Crystal	Space group	Functional	ρ [g/cm^3]	Mean NN distance [Å]	Lattice parameter a [Å]	b-axis length [Å]	c [Å]	Average Pd-site bond length (12 nearest neighbors) [Å]
orthorhombic intermetallic Pd₇Cu	Fmmm, no. 69	DFT (PBEsol)	11.81	2.690	5.429	7.702	10.88	2.720